Formula & System & Theory & Remark & Result \\
\hline
pair of neutral Sn and La atoms in vacuum & lowest state found, referenced to the free atoms & scalar-relativistic ωB97M-V & not checked against measurements & interaction energy at a separation of 0.35 Å 10077.3 eV; interaction energy at a separation of 0.4 Å 7030.3 eV; interaction energy at a separation of 0.45 Å 5031.2 eV; interaction energy at a separation of 0.5 Å 3691.7 eV; interaction energy at a separation of 0.6 Å 2032.1 eV; interaction energy at a separation of 0.7 Å 1208.1 eV \\
single Ga-for-Ti substitution 4.2 Å under the Al-terminated (110) face of γ-phase TiAl & planes indexed using the cell with four atoms & r2SCAN+rVV10 on rescaled rev-vdW-DF2 geometries & the same calculation in rev-vdW-DF2 missed its lab check on pure metals; the slab may have a lower magnetic state & E$_{subst}$ for Ga replacing Ti, with μ(Ga) = E(GaH$_{3}$, gas) − (3/2)E(H$_{2}$, gas) and μ(Ti) = E(solid Ti) per atom -1.48 eV \\